First-principles data

With r2SCAN meta-GGA, we obtain for a defect pair of P replacing Si and H in an interstitial position in 4H-silicon carbide (4H, q = 0, Si site (4 × C at 1.89–1.90 Å)) (remark: such values missed their lab check) a ΔEB(C 1s) w.r.t. perfect bulk (initial-state approx., 1 atom, 1.8 Å from defect center) of 0.63 eV, an initial-state C 1s core-level shift (CLS) in binding energy vs. pristine bulk, mean over 2 atoms 1.9 Å from the defect centre of 0.42 eV, an initial-state Si 2p core-level shift (CLS) in binding energy vs. pristine bulk, mean over 2 atoms 2.3 Å from the defect centre of 0.01 eV, an initial-state Si 2p core-level shift (CLS) in binding energy vs. pristine bulk, mean over 2 atoms 2.7 Å from the defect centre of 0.11 eV, an initial-state C 1s core-level binding energy shift relative to pristine bulk for an atom 2.8 Å from the defect center (3rd highest value among 3 inequivalent site types at that distance) of -0.15 eV and an initial-state chemical shift of the carbon 1s binding energy with respect to the defect-free host, averaged over 2 atoms 2.8 Å from the defect centre (2nd of 3 environments at that distance in descending order of value) of 0.00 eV.
With r2SCAN meta-GGA, we obtain for a Ge-vacancy complex in diamond (carbon) (charge state -2) (remark: such values missed their lab check) an initial-state C 1s core-level shift (CLS) in binding energy vs. pristine bulk, mean over 6 atoms 2.0 Å from the defect centre of -3.39 eV and an initial-state C 1s core-level shift (CLS) in binding energy vs. pristine bulk, mean over 11 atoms 2.7 Å from the defect centre of -1.74 eV.